Computed values

AsGa (space group F-43m), ordered alloy with S substituting for 1 of 8 As atoms, neutral Ga8As7S cell of symmetry F-43m; DFT (r2SCAN) (remark: good to about 1 Å³); volume change per S atom (from the pure host) 2.3 Å³